a free-standing (001) film of 6 cation layers cut from polar orthorhombic (Pca21) ZrO2, polar axis c, in-plane lattice relaxed, with areas as cut, with 1 × (OH⁻ added on the positive face and H⁺ added on the negative face) per 27 Å² cell / r2SCAN+rVV10 (remark: not checked against measurements) / mean bond length of O bound to 2 cations (at the polarization's positive face) 2.00 Å / mean Bader charge of O bound to 2 cations (at the polarization's positive face) -1.29 e / mean bond length of O bound to 4 cations (at the polarization's positive face) 2.22 Å / mean Bader charge of O bound to 4 cations (at the polarization's positive face) -1.37 e / mean bond length of OH bound to 2 cations (at the polarization's positive face) 2.24 Å / mean Bader charge of OH bound to 2 cations (at the polarization's positive face) -0.71 e